Simulation summary

Calculations on MoS2 (2H polytype, P63/mmc) containing 5.8×10²⁰ V atoms per cm³ on 3.12% of its Mo lattice sites (ordered uncharged dopants in a bulk layered crystal, r2SCAN+rVV10-optimized lattice of the undoped material, spin-orbit effects ignored) with r2SCAN on r2SCAN+rVV10 geometries (remark: not checked against measurements) yield a Fermi level depth below the valence band maximum (undoped host, rigid-band approximation, same hole concentration) of 0.321 eV and a g(E_F) of the undoped host in the rigid-band model at equal hole concentration of 2.9e+21 per eV per cm³.
Calculations on the recoil ejection of Cl from the surface of initially bare TiN(111), ending in Ti, then modified (N replaced by 3 Cl: 3.2 per nm²) (primary knock-on atom Cl in the topmost position, 3 Cl–Ti bonds to the slab, directed along the normal toward vacuum, 0.93 nm² cell, 0 K) with RPBE on r2SCAN geometries (remark: not checked against measurements) yield an energy to remove a neutral Cl atom to infinity without relaxation of 3.99 eV.
Calculations on the reaction Si-H* + Al2Me6 → Si-Al2Me5* + CH4 (ligand exchange on a hydrogen-ended surface) on Si(100)-2×1 fully terminated by H–Si–Si–H dimers (computational cell spanning 1.18 nm^2) with transition-state theory on HSE06-D3(BJ)//r2SCAN+rVV10 with a ωB97M-V cluster correction (remark: not checked against measurements) yield a lg(k/s⁻¹) for passage over the barrier from the adsorbed state at 100 °C of -12.4, a lg(k/s⁻¹) for passage over the barrier from the adsorbed state at 200 °C of -7.1, a lg(k/s⁻¹) for passage over the barrier from the adsorbed state at 300 °C of -3.6 and a lg(k/s⁻¹) for passage over the barrier from the adsorbed state at 400 °C of -1.2.
With DD-RSH-CAM, we obtain for Li on Ga's site in zinc-blende GaP (space group F-43m) a nearest-neighbour Li–P distance, charge state -1 of 2.31 Å, a Li displacement from the ideal lattice site, charge state -1 of 0.09 Å, a nearest-neighbour Li–P distance, charge state -2 of 2.30 Å and a Li displacement from the ideal lattice site, charge state -2 of 0.09 Å.
Calculations on Si-site Nb in zinc-blende Si0.5Ge0.5 (space group F-43m) (an ordered alloy, charge 0, spin 1/2, about D2d symmetry, nucleus: Ge with 3 Si at 2.39 to 2.40 Å and 1 Nb at 2.54 Å, 2.54 Å from the atom with the most spin, mean of 4 alike) with DD-PBE0 on HSE06 geometries yield an integrated spin magnetization in the atom's Voronoi volume of 0.012 electrons.
Calculations on an In atom (with a share of the trapped electrons; neighbours O at 2.06, 2.13, 2.25 and 2.27 Å; nearest metal Zn at 3.18 Å; 1.96 Å from the defect) at an O vacancy with one H 3.2 Å away (charge -1; as H on metal; the missing O was bonded to 1 In, 1 Ga and 1 Zn; the metals nearest to the vacant site are In at 1.7 Å, In at 2.0 Å, In at 2.3 Å, Zn at 2.3 Å and Zn at 3.7 Å) in amorphous 5:1:6 indium-gallium-zinc oxide with DFT-r2SCAN (remark: not checked against measurements; a learned potential made the glass; the structure isn't a minimum in HSE06; metals trap two of the electrons, and in HSE06 such forms are almost never as stable as charge +1; without the cell's charged background, about 0.2 eV higher per unit of positive charge; with the core hole its sign may differ) yield an In 1s binding energy shift without final-state effects, relative to the In average in the defect-free film of 0.19 eV and an initial-state indium 1s core-electron binding energy minus that of the same atom without the defect of 0.17 eV.
With DD-PBE0 on HSE06 geometries, we obtain for Zr-site Ti neighboring F in an interstitial position in m-ZrO2 (charge -2, spin 1/2, about C1 symmetry, nucleus: Zr with 7 O at 2.03 to 2.33 Å, 3.74 Å from the atom with the most spin) (remark: not checked against measurements) a C_Q(⁹¹Zr) of -34.9 MHz.
Calculations on an N atom (bonded to 2 C and Zr, and to Si of the surface; one of 3 alike) of intact adsorbed ZrCp(NMe2)3 on bare (0001) β-Si3N4 (adsorbed at an areal density of 0.67/nm²) with HSE06 ΔSCF on r2SCAN+rVV10 geometries (remark: its lab check passed, but had no case like this; the surface is metastable, as it has a lower form; partly dissociated, with a bond stretched by over 18%) yield an E_B(N 1s) (adsorbate-free surface E_vac = 0, calibrated to one experimental line) of 404.70 eV and a N 1s CLS relative to the substrate component of 2.04 eV.
With DFT-HSE06, we obtain for Ir on Ge's site in rutile GeO2 (space group P42/mnm) (in its lowest form at each charge) (remark: not checked against measurements) an algebraically smallest eigenvalue of P_ij, the elastic dipole tensor, in the -1 charge state with E_F at the valence-band edge (positive if the crystal expands) of 6.4 eV, a P_2 (principal elastic dipole components ordered P_1 ≤ P_2 ≤ P_3, positive = expansive), q = -1, E_F = E_VBM of 11.4 eV and a largest principal elastic dipole component, q = -1, Fermi level referenced to and set at the VBM (positive sign for lattice dilation) of 16.3 eV.
With DFT-HSE06, we obtain for Ca on Al's site next to interstitial Cu in α-Al2O3 (space group R-3c) (charge +2, spin 1, about C1 symmetry, nucleus: Al with 6 O at 1.80 to 1.99 Å and 1 Cu at 2.27 Å, 2.27 Å from the atom with the most spin) a ²⁷Al quadrupolar coupling constant of -1.12 MHz, an EFG asymmetry parameter η of 0.48, an integrated spin magnetization in the atom's Voronoi volume of -0.006 electrons, a s-projected spin magnetization within the atom's PAW sphere of -0.001 electrons, a spin-up minus spin-down p occupation in the atom's PAW sphere of -0.002 electrons and a d-orbital spin population in the atom's PAW sphere of -0.001 electrons.
With harmonic transition-state theory on rev-vdW-DF2, we obtain for surface Co(CH2CHCH2)(CO)3 splitting into Co(CH2CHCH2)(CO)2 and CO, all adsorbed, on Co/Si-terminated CoSi(100) precovered with 15.4 H per nm² (periodic surface cell of 1.56 square nanometres) (remark: this method missed its lab check on clean surfaces' barriers; an adsorbed state may be short-lived; may be too fast, as any rise to the separated fragments isn't counted) a lg(k_fwd/s⁻¹) at 200 °C of 8.8, a lg(k_fwd/s⁻¹) at 300 °C of 9.7 and a lg(k_fwd/s⁻¹) at 400 °C of 10.3.
With optB86b-vdW on r2SCAN geometries, we obtain for vacancy-mediated migration of Sb in NbAl3 (space group I4/mmm) (substitutional on the Al site, paired with V_Al) (remark: not checked against measurements) a solute–vacancy binding enthalpy at 0 K (positive when the pair is bound) of 0.75 eV.
Calculations on one Pb atom on free-standing monolayer 1H-WSe2 with two neighbouring empty Se columns with r2SCAN+rVV10 (remark: this method missed its lab check) yield a binding strength at the deepest site, measured from the isolated atom (positive if bound) of 3.49 eV, a relative energy of the permeation transition state (reference: isolated atom) of -1.22 eV, an energy at the most stable site relative to bulk Pb of -0.38 eV, an energy at the through-sheet saddle point with respect to bulk lead of 1.88 eV, an energy change from an adatom on the pristine sheet to the most stable site of -2.56 eV and an energy difference between the penetration transition state and an adatom on the pristine sheet, positive if the transition state is higher of -0.29 eV.
With PBEsol at r2SCAN's lattice, we obtain for N on the Al site in wurtzite AlN (Cs geometry, charge q = +3) a mean separation of the defect's nitrogen atom from 3 neighbouring nitrogen atoms of 1.368 Å.
Calculations on the reaction Si-O + H2S → Si-SH + H-O of one molecule with one Si-O bond in Si2N2O glass (one typical bond, r = 1.61 Å, θ(Si–O–Si) = 163°, nearest neighbors of attacked Si: 1 O and 3 N, of leaving O: 2 Si) with r2SCAN+rVV10 (remark: barely checked against measurements; a learned potential made the glass; other bonds change too; probably about 0.2 eV too low, to judge by coupled cluster on molecules; the highest of 2 saddles; includes the molecule's move from another atom, where it may react more easily; a higher saddle may lie on the way) yield an E_a (from the molecule's lowest state next to the bond) of 2.63 eV.
Calculations on InN in the P63mc structure containing 4.5×10²⁰ selenium impurities per cubic centimeter on 1.39% of the nitrogen lattice positions (periodic dopants in the neutral charge state, lattice vectors of the r2SCAN-relaxed undoped host, spin-orbit effects omitted) with DFT-r2SCAN (remark: not checked against measurements) yield a folding-corrected band slope dE/dk at the Fermi surface relative to the undoped band's of 1, a Fermi-surface spectral weight of the unfolded band of 99 %, a Se character of the band at the Fermi surface of 0.6 % and a wavefunction weight of the undoped band on the replaced atom at k_F of 0.8 %.
With RPBE, we obtain for diffusion of N-site S via N vacancies in WC-type TaN (path: the lowest for long-range travel within one plane) (remark: a rival form or path lies close; not checked against measurements) a minimum eigenvalue of ΔP_ij = P_ij(saddle) − ⟨P_ij(ground state)⟩, averaged over orientations, P being the elastic dipole tensor (positive for expansion) of -0.7 eV, a ΔP_2 (ΔP_1 ≤ ΔP_2 ≤ ΔP_3), principal values of the saddle-point elastic dipole minus the orientation-averaged ground-state dipole, positive = expansive of 6.1 eV and a largest eigenvalue of ΔP_ij = P_ij(saddle) − ⟨P_ij(ground state)⟩ averaged over orientations (positive for lattice expansion) of 10.5 eV.
With r2SCAN-D4//ωB97X-D3(BJ), we obtain for the homogeneous gas-phase protolytic reaction between SnHCl and H2 producing SnH2 and HCl (remark: the same calculation in ωB97M-V missed its lab check on activation energies; the saddle lies below the separated products) a ΔH‡ (298 K, singlet path, vs. separated reactants) of 92.1 kJ/mol.
Calculations on O in an interstitial position neighboring a Ta monovacancy in Ta2Si (space group I4/mcm) with DFT-r2SCAN yield a ΔV_rel, 192-site supercell of -0.8 Å3, a minimum interatomic distance between the defect atom and Ta of 2.04 Å, a d(O–vac) of 1.55 Å and a Bader net charge of the oxygen atom forming the defect of -1.26 e.
With rev-vdW-DF2, we obtain for CCCO adsorbed on Rh(100) (remark: this method missed its lab check) a formation energy w.r.t. CH4(g) + H2O(g) + H2(g) of 4.16 eV.
Calculations on an Al vacancy near the interface of pseudomorphic Al0.25Ga0.75N on GaN(0001) (4.2 Å into the Al0.25Ga0.75N from interface 1, the Ga face, (0001), of GaN against Al0.25Ga0.75N, at a site bonded to 4 N) with DFT-r2SCAN (remark: one site in one model; a broken-symmetry spin state; the same calculation in HSE06 missed its lab check) yield a spacing of the (q/q−1) and (q+1/q) charge transition levels, U_eff = ε(q/q−1) − ε(q+1/q), at q = 0 of 0.92 eV.
Calculations on an O atom (neighbours Ga at 1.83 Å (which has 4 O), Ga at 1.91 Å (5 O), In at 2.07 Å (6 O)) in amorphous 2:1:1 indium-gallium-zinc oxide (sample 6, generated by quenching, no defect introduced, smeared by 1 eV, energy axis anchored to the peak position measured for ZnO) with r2SCAN with a full core hole (remark: not checked against measurements; a learned potential made the glass) yield an oxygen K-edge photoabsorption cross section at peak 1 of 3 of 1.51 Mb, a maximum cross-section σ_max of O K-edge absorption peak 2 of 3 of 0.66 Mb and a photoabsorption cross-section σ at the 3rd of 3 O K-edge peaks of 0.70 Mb.
Calculations on Mg diffusion along the Cu(111)/O-terminated α-quartz SiO2(0001) coincidence interface (surface cell ratio 4:1, misorientation 0°, ε1 = 2.8% and ε2 = 2.8% in SiO2) with RPBE (remark: the same calculation in r2SCAN missed its lab check; an idealized interface) yield a migration energy of the Mg–vacancy pair on Cu sites along [-101] of 2.28 eV, a migration energy of the Mg–vacancy pair on Cu sites along [1-21] of 2.28 eV and an energy barrier for Mg interstitial or interstitialcy migration along [-101] of 1.00 eV.
Calculations on one Kr atom in amorphous Y2Si2O7 (at one cell's bottleneck, in a ring of 2 Y, 5 Si and 7 O atoms, centred 1.41 Å from the nearest atom of the undisturbed glass, closest contact Kr to O 2.57 Å) with r2SCAN on r2SCAN+rVV10 geometries (remark: not checked against measurements; a learned potential made the glass; bonds of the glass change; a lower path may be missing) yield an activation energy of permeability (peak of the lowest-barrier path across the glass, gas-phase reference) of 4.33 eV and an E_TS − E_min for diffusion (TS: highest point of the easiest path through the glass, min: lowest-energy site) of 3.13 eV.
Calculations on an In atom (neighbours O at 2.04, 2.06, 2.09 and 2.28 Å; nearest metal Zn at 3.19 Å; 1.94 Å from the defect) at an O vacancy with one H 2.3 Å away (charge 0; as H on metal; the missing O was bonded to 3 In; the metals nearest to the vacant site are In at 1.9 Å, In at 2.1 Å, In at 2.2 Å, In at 2.9 Å and In at 3.3 Å) in In-Zn-O in the amorphous phase (In:Zn at. ratio 5:1) with DFT-r2SCAN (remark: not checked against measurements; a learned potential made the glass; it may ionize in a larger cell; this method's Ga and In couplings were 30 to 70% too small in two measured radicals; the isotropic part lacks core polarization; this form is never the stable one in HSE06) yield an isotropic hyperfine constant A_iso of ¹¹⁵In of 1218 MHz, a ¹¹⁵In hyperfine coupling tensor principal component (smallest in magnitude) of 1170 MHz, an intermediate-magnitude principal value of the ¹¹⁵In hyperfine tensor of 1174 MHz and a ¹¹⁵In hyperfine coupling tensor principal component (largest in magnitude) of 1310 MHz.
Calculations on the reaction Ti(CH3CH(CH2)CH3)CpCl2* → Ti(CH3C(CH2)CH3)CpCl2* + H* on Al-terminated Al3Ti(110) with harmonic transition-state theory on rev-vdW-DF2 (remark: this method missed its lab check on barriers; an adsorbate's ring lies on the surface, and has nearly left its metal; the barrier may be too low, as DFT didn't follow the whole path) yield a lg(k_fwd/s⁻¹) at 200 °C of 5.6, a lg(k_fwd/s⁻¹) at 300 °C of 6.9 and a lg(k_fwd/s⁻¹) at 400 °C of 7.8.
With optB86b-vdW on r2SCAN geometries, we obtain for Si-site Co in Ni2Si (space group Pnma) (remark: not checked against measurements) a defect formation energy of dissolved Co, chemical potentials fixed by bulk Co and bulk Si of 1.96 eV.
Calculations on CH3CC on Al/Rh-terminated RhAl(110) with 4.9 preadsorbed AlCl per nm² (periodic surface cell of 1.01 square nanometres) with rev-vdW-DF2 yield a closest C(ads)–Rh(surf) contact of 2.06 Å, a closest C(ads)–Al(surf) contact of 2.14 Å, a longest C-C bond length in the adsorbate of 1.46 Å and a C–H bond length in the adsorbate of 1.10 Å.
With harmonic transition-state theory on RPBE//rev-vdW-DF2, we obtain for H abstraction from adsorbed AlH3(N(CH3)3) to give adsorbed AlH2(N(CH3)3) and adsorbed H on Ru(0001) with 9.8 O nm⁻² preadsorbed (periodic surface cell of 1.02 square nanometres) (remark: the layer rearranges into a higher form than its reference, and a lower one may exist; any barrier to entering the layer is left out; may be too fast, as any rise to the separated fragments isn't counted) a log10 of the unblocked reaction probability per gas-surface encounter at 300 °C (no blocking by the layer) of 0.0.
Calculations on Hf-site Mn in ordered Hf0.5Zr0.5O2 (space group Pc) (polar orthorhombic phase, Hf and Zr in alternate (001) planes, charge +1, spin 2, about C1 symmetry, nucleus: O with 1 Mn at 1.97 Å, 1 Zr at 2.41 Å and 1 Hf at 2.51 Å, 1.97 Å from the atom with the most spin) with DFT-HSE06 (remark: a state with opposed spins is lower; the ground state is unsure) yield a spin-up minus spin-down p occupation in the atom's PAW sphere of 0.649 electrons.
With HISS, we obtain for C on O's site with added F near the interface of amorphous Al2O3 on amorphous InGaZnO4 (1.2 Å into the amorphous InGaZnO4 from interface 1) (remark: one site in one model; one charge is only metastable; the glass itself may hold the carrier; the defect moves or rebonds away from this site; includes a wider rearrangement of the stack; its depth differs with its charge; the same calculation in HSE06 missed its lab check) an E(+1/0) − E_V, with E_V of amorphous InGaZnO4 of 3.60 eV.
With DFT-PBEsol, we obtain for the band of the O-H stretch of hydrogen-bonded OH bonded to two Hf (the higher in wavenumber of 2 such; one mode per cell) at the reacting site after the step O-H* + SiCl4 → O-SiCl3* + HCl on hydroxylated monoclinic HfO2(-111), with 2.3 terminal OH and 2.3 bridging OH per nm² (1.3 nm² cell) (remark: the product may have lower forms) a mean bond distance of the stretching bonds of 1.003 Å.